{"compound": "In-substituted wurtzite Al₀.₇₅Sc₀.₂₅N (2.08% cation-site substitution)", "system": "stress-free, one quasi-random Al35Sc12InN48 cell", "method": "r2SCAN+rVV10", "remark": "not checked against measurements", "lattice constant a [Å]": 3.226, "lattice constant c [Å]": 5.024}